Computed values

Formula & Case & Method & Remark & Result \\
\hline
bare Ru(0001) & C atom (bonded to 2 H, N and C; C-N 1.45 Å, C-C 1.53 Å) of intact adsorbed Zr(NEtMe)4, coverage 0.63 per nm² & r²SCAN ΔSCF on r²SCAN+rVV10 geometries & not checked against measurements & initial-state part of the C 1s shift (relative to C bonded to 2 H, N and C in gaseous Zr(NEtMe)4, after adding the adsorbate-free surface's work function) 1.73 eV \\
ferroelectric orthorhombic hafnia & Ta$_{\mathrm{Hf}}$-C$_{\mathrm{O}}$ associate, charge 0, spin 1/2, on the O site with 3 Hf at a mean 2.10 Å, about C1 symmetry, nucleus: Ta with 1 C at 1.96 Å and 6 O at 2.04 to 2.25 Å, part of the defect, 1.96 Å from the atom with the most spin & hybrid DFT (HSE06) & transition-metal guests' couplings missed their lab check; this charge is never the stable one; much of the isotropic part may be the PAW potential's error; the PAW potential made test molecules' isotropic parts too large; the electron may be partly the host's own; the orbital term is left out, and may be large; the isotropic part lacks core polarization; in a test radical the isotropic part was over 25% off the all-electron value & smallest-magnitude principal value of the ¹⁸¹Ta hyperfine coupling tensor -50.9 MHz; intermediate-magnitude principal value of the ¹⁸¹Ta hyperfine coupling tensor -53.4 MHz; ¹⁸¹Ta hyperfine tensor principal value of largest magnitude -89.0 MHz \\
interstitial H in amorphous In-Si oxide (In:Si = 5:1) & - & DD-PBE0 & a learned potential made the glass; not checked against measurements & std. dev. over samples of the (+1/-1) CTL (lowest-energy site per charge state, hydride sites only at charge -1) 0.15 eV \\
bare CoO(100) & reaction Co* + 2 HCl(g) + 2 CO(g) → Co vacancy holding 2 H + CoCl2(CO)2(g) at a top Co atom (originally bonded to 5 O), 1.42 nm² cell & RPBE//r²SCAN+rVV10 & not checked against measurements; a structure isn't fully relaxed; another spin state is close in energy & total reaction energy per atom removed -2.34 eV \\
a-InGaZnO (In:Ga:Zn = 2:2:1) & O atom (of a hydroxyl; neighbours Ga at 1.83 Å (which has 4 O), In at 2.18 Å (5 O); H at 0.986 Å; 0.99 Å from the defect) at interstitial H (charge +1; as a hydroxyl; nearest metals Ga at 2.3 Å, Ga at 2.5 Å, Zn at 2.6 Å, In at 2.7 Å and Zn at 3.2 Å), broadening width 1 eV, energies corrected to reproduce the experimental peak in ZnO & LAK with a full core hole on r²SCAN geometries & not checked against measurements; a learned potential made the glass & O K-edge XANES peak cross-section (only peak) 1.66 Mb \\
bare monoclinic ZrO2(-111) & ordered monolayer of C6H6O (R-OH → RO* + H*, R = phenyl, H* on a surface anion) & r²SCAN+rVV10 on rev-vdW-DF2 geometries & this kind of calculation missed its lab check & packing density with the lower energy per molecule (2.25 vs. 4.51) 2.25 molecules/nm² \\
Hf/N-terminated HfN(100) with adsorbed HfF$_{4}$ & - & RPBE//rev-vdW-DF2 & the same calculation in rev-vdW-DF2 missed its lab check on binding energies & Gibbs free energy change on adsorption (harmonic) at 200 °C and 10 Pa -0.73 eV; Gibbs free energy change on adsorption (harmonic) at 300 °C and 10 Pa -0.46 eV; Gibbs free energy change on adsorption (harmonic) at 400 °C and 10 Pa -0.20 eV \\
hydroxylated (010) surface of β-Ga$_{2}$O$_{3}$ with OH densities of 5.8 nm⁻² (terminal) and 5.8 nm⁻² (bridging) & surface Ga atom (bonded to 5 O, and to O of the adsorbate; 1.7 Å below the adsorbate-free surface's top heavy atom) beside the adsorbed product of the step O-ZnEt* + H2O → O-Zn(OH)* + C2H6 (earlier: ZnEt2 binds at O-H and loses Et as C2H6), at a coverage of 0.73/nm² & r²SCAN on r²SCAN+rVV10 geometries & the product may have lower forms & Bader charge on Ga in the ground state 2.01 e; Bader charge of Ga with the core hole (hole charge included) 2.42 e \\